First-principles data

| crystal | space group | lab value | theory | result |
|---|---|---|---|---|
| Al3BaLa4Si7 | P-6m2 | - | r²SCAN | volumetric mass density 4.60 g/cm^3; energy above the lowest-energy combination of other phases 41 meV atom⁻¹; energy of cohesion 4.72 eV/atom; total density of states (TDOS) at EF 0.46 per eV per atom |
| Li7Co(O2)8 | C2/m | - | r2SCANh | volumetric mass density 2.89 g/cm^3; energy above the lowest-energy combination of other phases 110 meV atom⁻¹ |
| AuC2V3 | P-3m1 | - | r²SCAN | volumetric mass density 9.16 g/cm^3; energy above the lowest-energy combination of other phases 26 meV atom⁻¹; energy of cohesion 5.95 eV/atom; total density of states (TDOS) at EF 0.52 per eV per atom |
| N4Si2W | P6_3/mmc | - | r²SCAN | volumetric mass density 6.69 g/cm^3; energy above the lowest-energy combination of other phases 26 meV atom⁻¹; energy of cohesion 6.29 eV/atom |
| BeGeLi2Se4 | Pmn2_1 | - | r2SCAN+rVV10 | volumetric mass density 4.00 g/cm^3; energy above the lowest-energy combination of other phases 27 meV atom⁻¹; energy of cohesion 3.64 eV/atom |
| OsW4Te11O48 | P-1 | - | r2SCANh | volumetric mass density 6.88 g/cm^3; energy above the lowest-energy combination of other phases 28 meV atom⁻¹ |
| CsLi2O4TiTl | Pbam | - | r2SCAN+rVV10 | volumetric mass density 5.62 g/cm^3; energy above the lowest-energy combination of other phases 98 meV atom⁻¹; energy of cohesion 4.75 eV/atom |
| NbO3Sr | Cmcm | - | r²SCAN | volumetric mass density 5.68 g/cm^3; energy above the lowest-energy combination of other phases 49 meV atom⁻¹; energy of cohesion 6.40 eV/atom; total density of states (TDOS) at EF 0.25 per eV per atom |
| Bi4La2O9 | C2 | - | r2SCAN+rVV10 | volumetric mass density 8.40 g/cm^3; energy above the lowest-energy combination of other phases 48 meV atom⁻¹; energy of cohesion 5.10 eV/atom |
| GaTeCl | Pnma | GaTeCl (phase not stated): density 4.17 g/cm³ | r2SCAN+rVV10 | volumetric mass density 4.30 g/cm^3; energy above the lowest-energy combination of other phases 15 meV atom⁻¹; energy of cohesion 3.14 eV/atom |
| ClErMoO4 | C2/m | - | r2SCAN+rVV10 | volumetric mass density 5.19 g/cm^3; energy above the lowest-energy combination of other phases -16 meV atom⁻¹ |
| GdIn7Se19Te | P1 | - | r2SCAN+rVV10 | volumetric mass density 5.32 g/cm^3; energy above the lowest-energy combination of other phases 74 meV atom⁻¹; energy of cohesion 3.28 eV/atom |
| O4TiV | I4_1md | - | r2SCAN+U | volumetric mass density 4.45 g/cm^3 |
| PdRe3Ta4 | P4/mmm | - | r²SCAN | volumetric mass density 17.70 g/cm^3; energy above the lowest-energy combination of other phases 126 meV atom⁻¹; energy of cohesion 7.68 eV/atom; total density of states (TDOS) at EF 0.65 per eV per atom |
| Ba16CsO16 | Cmmm | - | r2SCAN+rVV10 | volumetric mass density 4.96 g/cm^3; energy above the lowest-energy combination of other phases 96 meV atom⁻¹; energy of cohesion 5.13 eV/atom; total density of states (TDOS) at EF 0.04 per eV per atom |
| Ag2Ba7Bi | Cmc2_1 | - | r2SCAN+rVV10 | volumetric mass density 4.93 g/cm^3; energy above the lowest-energy combination of other phases 30 meV atom⁻¹; energy of cohesion 2.82 eV/atom; total density of states (TDOS) at EF 0.66 per eV per atom |